Calculated properties

crystal, symmetry, system, theory, result
cubic AcRuO3, Pm-3m, -, r2SCAN, mean atomic volume 13 Å^3/atom
orthorhombic ordered Ba0.5Ca0.5Be2P2, Cmmm, -, r2SCAN, mean atomic volume 17 Å^3/atom
monoclinic NaAuHfO3, C2/m, non-spin-polarized, r2SCAN, E_form -2.3 eV/atom
orthorhombic MgZn2Se3, Imm2, "light: 450, lifetime: 1, gap: HSE06, bands: semilocal", AMSET (on r²SCAN's bands), μe in the photovoltaic cell 296.2 cm² V⁻¹ s⁻¹; μh in the photovoltaic cell 31.1 cm² V⁻¹ s⁻¹